compound	space group	method	result
Lu2VAsO8	I-4m2	DFT (PBEsol)	transverse elastic wave velocity in the polycrystal 2.999 km s⁻¹; Debye characteristic temperature from elastic data 429.7 K
rhombohedral ordered Ge0.5Si0.5CrTe3	R3, No. 146	MACE-MPA-0+D3(BJ) (machine-learned potential)	single-crystal elastic constant C44 12.35 GPa; ν (Hill average) 0.245